Computed values

(Si, Sn) co-doped monoclinic HfO2 (P21/c) with 6.25% Si and 6.25% Sn on the cation sites, fully relaxed, single Hf28Si2Sn2O64 SQS | r²SCAN (remark: not checked against measurements) | one third of the trace of the optical dielectric tensor 4.46
O vacancy with added F near the Al2O3/In-terminated InAs(001) interface, 0.4 Å into the amorphous Al2O3 from interface 1, the upper cation-terminated (001) face of InAs against Al2O3 | r²SCAN (remark: one site in one model; includes a wider rearrangement of the stack; a lower structure may be missing; not checked against measurements) | F binding energy Eb (free-atom reference, EF at the InAs VBM, positive = bound) 5.83 eV | fluorine binding energy referenced to the isolated atom (Fermi energy at the center of the InAs bandgap, positive if favorable) 5.83 eV | F removal energy referenced to the free atom at EF = Ev + Eg of InAs (positive if bound) 5.83 eV
product complex of the gas-phase protolysis NbCp(CO)4 + N2H4 → Nb(NH2NH)(CO)4 + CpH, spin multiplicity 1 | ωB97X-D3(BJ) | H–C distance (bond formed in the reaction) 1.10 Å | Mayer bond order (MBO) of the H–C bond created during the reaction 0.92
the aqueous cleavage of the Si-O bond of SiF3-OAl(OH)2(H2O) (a cluster model of a silicate of Al) by water (helped by H3PO4), 3 further explicit waters, etchant at 1 mol/L, associative path | ωB97M-V/C-PCM//B3LYP-D4 (remark: this method missed its lab check; in ωB97M-V/SMD it lies below a neighboring minimum, so is no barrier from that side; includes the metal's uptake of water; the metal may hold too few waters; forms with a further bridge, which can be much lower, were left out) | relative Gibbs energy of the third transition state (hydrogen transfer, 25 °C, separated reactants = 0) -19.4 kJ/mol